- Li4AuInGe2 (space group R-3m), on the lattice of Li4AuInSn2: PBE density of states within about 0.2 eV of the Fermi level 0.354 states/eV per atom
- tetragonal Si3Ge (space group No. 115): PBEsol lowest optical phonon at the zone centre (negative if imaginary) 116.4 cm⁻¹
- TaW2Mo3 (space group Pm), +1.5% uniaxial strain along [100]: PBEsol lattice constant a 2.784 Å, lattice constant b 4.442 Å, lattice constant c 7.710 Å, density 14.57 g/cm³, mean distance to the nearest neighbour 2.701 Å, shortest distance from Mo to its first shell of neighbours 2.676 Å
- rhombohedral In5P3As2 (space group No. 160): PET-MAD-S 1.6 (machine-learned potential) volume 26.8 Å³/atom
- monoclinic tin tungsten selenide (SnWSe4) (space group No. 10), P = 4 GPa: rev-vdW-DF2 volume 22.1 Å³/atom
- rock-salt MgS (space group No. 225), -1.5% (001) biaxial strain: PBE lowest optical phonon at the zone centre (negative if imaginary) 199.0 cm⁻¹, mean electronic relative permittivity 5.371, long-wavelength refractive index (mean over directions) 2.318, birefringence (extraordinary less ordinary index) 0.013; vs measured: unstrained MgS (B1, Fm-3m): refractive index = 2.271 (at 589 nm); unstrained MgS (rock-salt, Fm-3m): electronic permittivity = 5.11
- Sc2Ge3Te6 (space group R3m), -1% biaxial strain in the (0001) plane: LDA volume 26.5 Å³/atom
- cubic Ta-Ga compound Ta3Ga (space group No. 223): PET-OMat-S (machine-learned potential) lowest optical phonon at the zone centre (negative if imaginary) 53.12 cm⁻¹